DFT results

Task: estimate the r²SCAN + SOC result for tetragonal Ru5FeTi4 (P4/mmm, No. 123).
Answer: μ_orb of Fe (spins ∥ c) 0.058 μ_B and μ_orb of Fe (spins ∥ a) 0.061 μ_B

Q: What does DFT-HSE06 give for Ru_{Si} in Si42.86N57.14 glass (at.%) (mean over sites) (remark: this method missed its lab check in oxides; a learned potential made the glass)?
A: The E_t − E_V, vertical transition 0 → -1 is 2.61 eV, the vertical defect level below E_c, charge state 0 to -1 is 1.60 eV, the E_t − E_V, vertical transition -1 → 0 is 1.08 eV, the vertical defect level below E_c, charge state -1 to 0 is 3.14 eV, the E_t − E_V, vertical transition -1 → -2 is 3.55 eV and the vertical defect level below E_c, charge state -1 to -2 is 0.66 eV.